Calculated properties

Calculations on SrMnGe3O9 (P-6c2) with PBE+U yield a formation energy of -2.24 eV/atom. With LAK, we obtain for InAgTe2 (indium silver telluride) (P-421m, no. 113) (remark: doubtful: it includes the strain energy of another functional's geometry) a formation energy of -0.20 eV/atom. When InAgTe2 (I-42d) is measured, the formation enthalpy is -123 kJ/mol, or -0.3187 eV/atom.